First-principles data

[SevenNet-l3i5+D3(BJ) (machine-learned potential)] InGaS2 in P-6m2: bulk modulus = 35 GPa
[PBEsol] SiSn in F-43m: bulk modulus = 61 GPa
[MACE-MPA-0 (machine-learned potential)] GePbCSn in P3m1, #156: bulk modulus = 61 GPa
[PET-OMat-S (machine-learned potential)] MoZrN2 in P-3m1, #164: bulk modulus = 258 GPa
[r2SCAN] TlAgS in Pnma, #62: bulk modulus = 34 GPa
[EAM (force field)] Co8WTi3 in R3m, #160: bulk modulus = 175 GPa
[SevenNet-0 (machine-learned potential)] LaBa2PO6 in Fm-3m, #225: bulk modulus = 141 GPa
[r2SCAN] Y2GeHfO7 in Cm, #8: bulk modulus = 116 GPa
[PBE] cubic Sn3Y: bulk modulus = 57 GPa
[PBEsol] Zn3Au in Pm-3m, #221: bulk modulus = 118 GPa
[PET-OMat-S (machine-learned potential)] Mn2SbPb in P-6m2, #187: bulk modulus = 54 GPa
[PET-OMAD-S (machine-learned potential)] Hf8C3N3 in C2/m, #12: bulk modulus = 205 GPa
[rVV10] GeSb2Se4 in R3m, #160: bulk modulus = 39 GPa
[rev-vdW-DF2] PbS in I4/mmm: bulk modulus = 57 GPa [experimental value: PbS (galena, Fm-3m): bulk modulus 62.2 GPa (single crystal, 298 K, from single-crystal elastic constants)]
[PBE] InAuTe2 in R-3m, #166: bulk modulus = 58 GPa
[PBE] ordered CuIn0.5Al0.5S2 in P-3m1, #164: bulk modulus = 67 GPa
[SevenNet-l3i5 (machine-learned potential)] CsCl-type PdMg: bulk modulus = 97 GPa
[optB88-vdW] MoTi in Cmmm, #65: bulk modulus = 182 GPa
[rVV10] ZnSnS2 in Pm, #6: bulk modulus = 26 GPa
[r2SCAN] Ag in Fm-3m: bulk modulus = 103 GPa [experimental value: bulk modulus 100 GPa (approximate value)]
[SevenNet-0 (machine-learned potential)] NaHMn2O5 in Cm, #8 (remark: not the ground state): bulk modulus = 50 GPa
[PBE] NbC in F-43m, #216: bulk modulus = 206 GPa [experimental value: NbC (Fm-3m): bulk modulus 296 GPa]
[PBEsol] Cd3Mo in Pm-3m, #221: bulk modulus = 125 GPa
[SevenNet-0 (machine-learned potential)] Co4HfZrSi4 in C2/m: bulk modulus = 174 GPa